DFT results

Task: estimate the r2SCAN meta-GGA result for tetragonal NdCo2Ge2 [No. 139] (remark: 4f moments left out).
Answer: magnetic moment 0.00 Bohr magnetons per atom

Task: estimate the r2SCAN meta-GGA result for Cs<sub>2</sub>MnI<sub>4</sub> [P2<sub>1</sub>/m].
Answer: calculated band gap E<sub>g</sub> 3.33 eV

Task: estimate the DFT (PBE) result for Li<sub>6</sub>UN<sub>4</sub> [P-42m] (ISPIN = 1).
Answer: cell volume per atom 11.4 Å^3/atom

Q: What does r2SCAN meta-GGA give for CeTh<sub>2</sub>O<sub>6</sub> [P-3m1]?
A: The magnetic moment is 0.00 Bohr magnetons per atom.